First-principles data

* freestanding (010) film of orthorhombic TiO2 (brookite, space group Pbca) with a thickness of 6 cation layers, Miller indices referred to a 9.2 × 5.4 × 5.1 Å cell, 2 HF adsorbed per 47 Å² surface cell on each side: one-shot HSE06 on r2SCAN+rVV10 orbitals and geometries (remark: not checked against measurements; these methods wrongly put other TiO2 phases below rutile) E − E(bulk P42/mnm rutile + free HF) at 0 K -52.5 meV per cation, ΔE_bulk of the parent crystal vs. rutile (P42/mnm) -42.7 meV per cation